Ga4HfV2(101) slab (space group I4/mmm), 8.0 Å thick film / r²SCAN / average DOS within approximately ±0.2 eV of the Fermi level: 0.704 states/eV per atom
FePd5 (space group Cmmm), (010) surface, 5.7 Å film / GGA-PBEsol / average DOS within approximately ±0.2 eV of the Fermi level: 1.069 states/eV per atom / DOS spin polarization near E_F: -19.89 % / highest spin moment of any atom: 3.368 μ_B
N5TiZr4(110) slab (space group I4/m), 10.0 Å thick film / HSE03 / average DOS within approximately ±0.2 eV of the Fermi level: 0.333 states/eV per atom
CuTa2W, thin (110)-oriented layer, thickness ≈ 9 Å / rev-vdW-DF2 / average DOS within approximately ±0.2 eV of the Fermi level: 0.826 states/eV per atom